formula, case, method, remark, log10 k_des (s⁻¹) at 200 °C, log10 k_des (s⁻¹) at 300 °C, log10 k_des (s⁻¹) at 400 °C
Al(acac)Cl2 adsorbed on Al-terminated Ni2Al3(10-11), acac: acetylacetonate, detailed balance with unit sticking on RPBE//rev-vdW-DF2, the same calculation in rev-vdW-DF2 missed its lab check on binding energies, 8.9, 10.8, 12.0